1. Cd1 Cu2 Ge1 S2 Se2 (100) surface (C2), terminated by half a layer of Cu, with SeS beneath: r2SCAN displacement of surface copper atoms away from the middle of the slab -1.09 angstrom
2. Au1 Ba1 Gd1 Se3 (130) surface (Cmcm), Au-terminated, with BaSe beneath: r2SCAN+rVV10 displacement of surface gold atoms away from the middle of the slab -0.44 angstrom
3. CaAgSb (P63mc), (10-10) surface, ending in AgSb over 2 Ca: r2SCAN+rVV10 displacement of surface silver atoms away from the middle of the slab -0.15 angstrom, displacement of surface antimony atoms away from the middle of the slab 0.05 angstrom
4. white tin (Sn), (110) facet, terminated by half a layer of Sn, with Sn beneath: r2SCAN displacement of surface tin atoms away from the middle of the slab 0.20 angstrom